{"compound": "tetragonal zirconium oxysulfide", "space_group": "P4/nmm", "system": "neutral zirconium vacancy, 24-atom supercell", "method": "MS-B86bl", "remark": "doubtful: the moment doesn't fit the electron count, so bands are partly filled on this k-mesh", "net spin magnetisation per cell [μ_B]": 0.855, "maximum atom-resolved spin moment [μ_B]": 0.066}
{"compound": "Sc3Cu4Si2", "space_group": "P-62m", "system": "neutral copper-on-silicon antisite, 27-atom supercell", "method": "BEEF-vdW", "DOS within ~0.4 eV of EF [states/eV per atom]": 0.614}
{"compound": "BaZnSe2", "space_group": "P42/m", "method": "MGGAC", "conduction-band effective mass [m_e]": 0.39}
{"compound": "WMo4Ge10", "space_group": "Fmmm", "method": "hybrid DFT (HSE06)", "DOS within ~0.4 eV of EF [states/eV per atom]": 0.118}
{"compound": "K3InBr4", "space_group": "I4/mmm", "system": "neutral indium vacancy, 32-atom supercell", "method": "hybrid DFT (HSE06)", "computed largest spacing between adjacent energy levels near the Fermi level [eV]": 1.843, "computed HOMO-LUMO gap [eV]": 0.826, "net spin magnetisation per cell [μ_B]": 1, "maximum atom-resolved spin moment [μ_B]": 0.391}
{"compound": "Ta10W(001) slab", "space_group": "C2/m", "system": "18.5 Å slab", "method": "r2SCAN+D3(BJ)-ATM", "DOS within ~0.2 eV of EF [states/eV per atom]": 1.191}
{"compound": "ordered Mn2Ga0.5Al2.5", "space_group": "C2/m", "method": "MACE-MPA-0 (machine-learned potential)", "lowest optical phonon frequency at Γ (imaginary shown as negative) [1/cm]": 103.5}
{"compound": "LaMoN2", "space_group": "P4/mmm", "method": "DFT (r2SCAN)", "DOS within ~0.4 eV of EF [states/eV per atom]": 0.330, "polycrystalline shear modulus in the Voigt-Reuss-Hill approximation [GPa]": 119.3, "Young's modulus E in the Hill approximation [GPa]": 296.3, "C11 [GPa]": 522.3, "C12 [GPa]": 158.7, "C13 [GPa]": 84.05}
{"compound": "Mn3CrAl4B4", "space_group": "Cm", "method": "TM", "remark": "doubtful: it includes the strain energy of another functional's geometry", "excess enthalpy over a mechanical mixture of Cmmm MnAlB and Cmmm CrAlB [meV atom⁻¹]": 1.773}
{"compound": "Hf2TaSnS8", "space_group": "P3m1", "system": "titanium at the hafnium position (site 2 of 2), substituted fraction x = 1/8", "method": "r2SCAN+D3(BJ)", "DOS within ~0.4 eV of EF [states/eV per atom]": 0.212}
{"compound": "orthorhombic silicon diarsenide", "system": "aluminum at the silicon position (site 1 of 2), substituted fraction x = 1/16", "method": "r2SCAN+D4", "remark": "doubtful: it includes the strain energy of another functional's geometry", "substitution energy E_sub [eV]": 0.18}
{"compound": "C11b Ti2Pd", "system": "tantalum at the titanium position, substituted fraction x = 1/18", "method": "r2SCAN+rVV10", "DOS within ~0.4 eV of EF [states/eV per atom]": 0.693}
{"compound": "CrFeCo2", "space_group": "P4/mmm", "system": "neutral Fe vacancy, 32-atom cell, from the pure elements", "method": "MACE-MPA-0 (machine-learned potential)", "defect formation energy [eV]": 1.92}
{"compound": "Hf5Ir3", "space_group": "P63/mcm", "method": "HSE12", "DOS within ~0.4 eV of EF [states/eV per atom]": 0.635}
{"compound": "LaNiAuSn2", "space_group": "Cmme", "system": "As substituting for Sn (5-fold site), 1 in 12", "method": "DFT (r2SCAN)", "substitution energy E_sub [eV]": -0.29}
{"compound": "Zr2TiIr2RhIn3", "space_group": "Amm2", "method": "hybrid DFT (HSE06)", "ΔEf [eV/atom]": -0.77}
{"compound": "Cd2ZnS2Te(11-20) slab", "space_group": "P3m1", "system": "10.4 Å slab", "method": "hybrid DFT (HSE06)", "E_vac − E_CBM [eV]": 3.80}
{"compound": "wolframite nickel(II) tungstate", "system": "titanium at the tungsten position, substituted fraction x = 1/4", "method": "HSE12s", "remark": "not the ground state; doubtful", "computed largest spacing between adjacent energy levels near the Fermi level [eV]": 2.656, "experiment": "undoped NiWO4 (wolframite, P2/c): band gap 2.97 eV"}
{"compound": "Al4TiGeO10", "space_group": "Amm2", "system": "silicon at the aluminum position (site 2 of 2), with 12.5% silicon", "method": "DD-RSH-CAM", "remark": "doubtful", "computed largest spacing between adjacent energy levels near the Fermi level [eV]": 4.125}
{"compound": "β-GaSe", "space_group": "P63/mmc", "system": "Ta substituting for Se, 1 in 16", "method": "DFT (LDA)", "remark": "doubtful: it includes the strain energy of another functional's geometry", "substitution energy E_sub [eV]": 4.76}
{"compound": "Ag2In2GaSn3", "space_group": "C222", "method": "AM05", "remark": "doubtful: it includes the strain energy of another functional's geometry", "excess enthalpy over a mechanical mixture of C222 Ag2In3Sn3 and C222 Ag2Ga3Sn3 [meV atom⁻¹]": 8.362}
{"compound": "MgSc2In", "space_group": "Cmcm", "system": "lead at the indium position, substituted fraction x = 1/12", "method": "optB88-vdW", "remark": "doubtful: it includes the strain energy of another functional's geometry", "substitution energy E_sub [eV]": 0.14}
{"compound": "La3Rh2In3", "space_group": "P-1", "system": "neutral lanthanum vacancy (14-fold site), 32-atom supercell", "method": "hybrid DFT (HSE06)", "DOS within ~0.4 eV of EF [states/eV per atom]": 0.453}
{"compound": "CaPd2PAs", "space_group": "I4mm", "system": "bismuth at the arsenic position, substituted fraction x = 1/9", "method": "DFT (r2SCAN)", "substitution energy E_sub [eV]": 1.19}